Computed values

When In2GaP2As (Immm) (at 10 GPa) is calculated with HSE06, the electronic density of states near the Fermi level (within about 0.2 eV) is 0.379 states/eV per atom.

When ordered Ge₀.₅Sn₀.₅OI (P4mm) (lattice fixed to that of GeSnO₂Br₂) is calculated with r²SCAN+rVV10, the electronic density of states near the Fermi level (within about 0.2 eV) is 0.474 states/eV per atom.

When cubic double perovskite lead cobalt tungstate is calculated with PBEsol, the electronic density of states near the Fermi level (within about 0.2 eV) is 0.438 states/eV per atom, the electron spin polarization in an energy window around E_F is -99.43 % and the largest local spin magnetic moment μ_spin is 2.607 Bohr magnetons.

When rutile-type ruthenium(IV) oxide (+4.5% [110]/[001] shear strain) is calculated with HSE06, the electronic density of states near the Fermi level (within about 0.2 eV) is 0.182 states/eV per atom.